DFT results

Compound & System & Theory & Remark & Shortest edge of the pseudocubic cell [Å] & Middle edge of the pseudocubic cell [Å] & Longest edge of the pseudocubic cell [Å] \\
\hline
antipolar orthorhombic Pbca Hf0.5Zr0.5O2 with a titanium cation fraction of 6.25% & clamped to the polar phase's (111) plane at -3% biaxial strain, in its own lowest orientation, one quasi-random Hf15Zr15Ti2O64 cell & r2SCAN+rVV10 & not checked against measurements & 4.955 & 4.992 & 5.169 \\
Ti-doped m-ZrO2 (P21/c), 6.25 cat% Ti & stress-free, one quasi-random Zr30Ti2O64 cell & r²SCAN & not checked against measurements & 5.135 & 5.202 & 5.324 \\
HfO2 in the centrosymmetric, antipolar orthorhombic Pbca structure & clamped to the polar phase's (101) plane at 0% biaxial strain, in its own lowest orientation & r²SCAN & not checked against measurements & 5.030 & 5.060 & 5.226 \\
tetragonal (P42/nmc) Hf0.5Zr0.5O2 with Sn on 6.25% of the cation sites and uncompensated vacancies on 3.12% of the O sites & stress-free, one quasi-random Hf15Zr15Sn2O62 cell & r²SCAN & not checked against measurements & 5.086 & 5.093 & 5.223 \\
t-ZrO2:Gd (P42/nmc) with 6.25% Gd on the cation sublattice and 1.56% charge-compensating V_O on the O sublattice & clamped to the polar phase's (111) plane at -3% biaxial strain, in its own lowest orientation, one quasi-random Zr30Gd2O63 cell & r2SCAN+rVV10 & not checked against measurements; the tetragonal cell is distorted, and is tetragonal only on average & 5.117 & 5.134 & 5.256 \\
monoclinic ZrO2 of space group P21/c doped with La (6.25% of cation sites) and Ge (3.12% of cation sites), compensated by vacancies on 1.56% of O sites & stress-free, one quasi-random Zr29La2GeO63 cell & r2SCAN+rVV10 & not checked against measurements & 5.181 & 5.251 & 5.320 \\
t-phase (P42/nmc) Hf0.5Zr0.5O2 with Al dopants on 6.25% of cation sites and both compensating (1.56%) and uncompensated (1.56%) vacancies on the O sublattice & stress-free, one quasi-random Hf15Zr15Al2O62 cell & r²SCAN & not checked against measurements; the tetragonal cell has distorted in this method & 5.060 & 5.061 & 5.197 \\
P42/nmc Hf0.5Zr0.5O2 containing 3.12 cation% Si and non-compensating O vacancies on 3.12% of the O sublattice & stress-free, one quasi-random Zr16Hf15SiO62 cell & DFT-LDA & not checked against measurements & 5.006 & 5.013 & 5.082 \\
P42/nmc tetragonal ZrO2 containing 6.25% cerium on the metal sites & clamped to the polar phase's (001) plane at -2% biaxial strain, in its own lowest orientation, one quasi-random Zr30Ce2O64 cell & DFT-LDA & not checked against measurements & 4.942 & 5.087 & 5.124 \\
P42/nmc tetragonal ZrO2 containing 6.25% titanium on the metal sites & clamped to the polar phase's (111) plane at 0% biaxial strain, in its own lowest orientation, one quasi-random Zr30Ti2O64 cell & GGA-PBEsol & not checked against measurements & 5.066 & 5.077 & 5.195 \\
vacancy-compensated La-doped Hf0.5Zr0.5O2 in the antipolar Pbca structure, 6.25% La on cation sites, 1.56% V_O on O sites & clamped to the polar phase's (111) plane at +1% biaxial strain, in its own lowest orientation, one quasi-random Hf15Zr15La2O63 cell & r²SCAN & not checked against measurements & 5.080 & 5.138 & 5.302 \\
vacancy-compensated Al-doped Hf0.5Zr0.5O2 in the antipolar Pbca structure, 6.25% Al on cation sites, 1.56% V_O on O sites & clamped to the polar phase's (001) plane at +3% biaxial strain, in its own lowest orientation, one quasi-random Hf15Zr15Al2O63 cell & GGA-PBEsol & not checked against measurements & 4.871 & 5.165 & 5.387 \\
monoclinic HfO2 in P21/c symmetry with an Si fraction of 6.25% on the cation sites, dopants occupying neighbouring cation planes in turn, the planes normal to c of the polar phase & stress-free, Hf30Si2O64 cell & DFT-LDA & not checked against measurements & 5.021 & 5.079 & 5.237 \\
P21/c monoclinic phase of HfO2 with Er dopants at 6.25% of cation sites and charge-neutralizing O vacancies at 1.56% of sites & clamped to the polar phase's (001) plane at -2% biaxial strain, in its own lowest orientation, one quasi-random Hf30Er2O63 cell & DFT-LDA & not checked against measurements & 4.891 & 5.089 & 5.319 \\
antipolar orthorhombic (Pbca) ZrO2 with Si on 6.25% of the cation sites, with the dopants filling adjacent cation planes in turn, normal to the polar phase's c axis & stress-free, Zr30Si2O64 cell & r2SCAN+rVV10 & not checked against measurements & 5.028 & 5.080 & 5.274 \\
Sc,Nb co-doped antipolar orthorhombic Pbca ZrO2 with 12.5% Sc and 12.5% Nb on the cation sites & stress-free, one quasi-random Zr24Sc4Nb4O64 cell & DFT-LDA & not checked against measurements & 4.951 & 5.005 & 5.180 \\